Simulation summary

compound & symmetry & theory & result \\
\hline
Cs2PbS2O8 & R-3m & r2SCAN & electrons per atom (filled shells, S 3p) 1.2; band centre from the valence band top (filled shells, S 3p) -5.91 eV; electrons per atom (filled shells, O 2p) 4.9; band centre from the valence band top (filled shells, O 2p) -2.71 eV \\
YCa5Te6 & C2/m & r²SCAN+rVV10 & states at Fermi level with spin-orbit coupling 0.24 per eV per atom \\
Sn2Ni2NbMg & R3m & r2SCAN & reflectance (450 nm) 47 %; reflectance (550 nm) 50 %; reflectance (633 nm) 47 %; reflectance (650 nm) 48 % \\
Co3Gd2Ge5 & C2/c & r2SCAN & electrons per atom (filled shells, Gd 5d) 2.3; band centre from the Fermi level (filled shells, Gd 5d) -3.12 eV; electrons per atom (filled shells, Gd 4f) 7.1; band centre from the Fermi level (filled shells, Gd 4f) -5.21 eV; electrons per atom (filled shells, Co 3d) 8.0; band centre from the Fermi level (filled shells, Co 3d) -1.84 eV \\
TiCoZn & Cmcm & r2SCAN & shear modulus 67.7 GPa; Young's modulus 175 GPa; Poisson ratio 0.29; density 7.16 g/cm³; hydrostatic bulk modulus 142 GPa; universal anisotropy index 0.60 \\
Zn2MnP2O8 & P2_1/c & r²SCAN+U & electrons per atom (filled shells, Zn 3d) 9.9; band centre from the valence band top (filled shells, Zn 3d) -5.28 eV; electrons per atom (filled shells, Mn 3d) 5.2; band centre from the valence band top (filled shells, Mn 3d) -2.00 eV; electrons per atom (filled shells, P 3p) 1.0; band centre from the valence band top (filled shells, P 3p) -6.34 eV \\
4H-MnSrO3 & P6_3/mmc & r²SCAN+U & electrons per atom (filled shells, Mn 3d) 4.8; band centre from the valence band top (filled shells, Mn 3d) -3.91 eV; electrons per atom (filled shells, O 2p) 5.1; band centre from the valence band top (filled shells, O 2p) -2.45 eV \\
Zn3CuBa2Ge4 & P-4m2 & r2SCAN & permittivity at 633 nm (ε1) 5.1; permittivity at 633 nm (ε2) 14 \\